First-principles data

Q: What does the RPA on a reaction (on r²SCAN's orbitals) give for rhombohedral Y3CaH6 (space group R-3m) (reaction: release_H2)?
A: The reaction energy for H2 release in the random phase approximation is 2.09 eV per molecule.

Task: estimate the the RPA on a reaction (on r²SCAN's orbitals) result for elpasolite AlNaK2H6 (reaction: release_H2).
Answer: reaction energy for H2 release in the random phase approximation 1.09 eV per molecule

Q: What does the RPA on a reaction (on r²SCAN's orbitals) give for trigonal CrLiK2H6 (space group P-3m1)?
A: The reaction energy for H2 release in the random phase approximation is 0.42 eV per molecule.

Q: What does the RPA on a reaction (on r²SCAN's orbitals) give for tetragonal Zn2Y7H10 (space group I4/mmm)?
A: The reaction energy for H2 release in the random phase approximation is 2.28 eV per molecule.

Task: estimate the the RPA on a reaction (on r²SCAN's orbitals) result for orthorhombic Ca2SrH6 (space group Pnma) (reaction: release_H2).
Answer: reaction energy for H2 release in the random phase approximation 1.88 eV per molecule